formula; case; method; remark; EB(Ni 2p3/2) − EB(substrate Ni 2p3/2) [eV]
bare NiSi(010), in the setting Pnma, whose b is the shortest axis; "surface Ni atom (bonded to 4 Si, and to I and Hf of the adsorbate; 0.3 Å above the adsorbate-free surface's top heavy atom) beside intact adsorbed HfI4, coverage 0.89 per nm²"; RPBE ΔSCF on r2SCAN+rVV10 geometries; "its lab check passed, but had no case like this; the thin slab distorts; the surface is metastable, as it has a lower form; partly dissociated, with a bond stretched by over 18%; at best metastable, as a reacted form is lower"; -0.61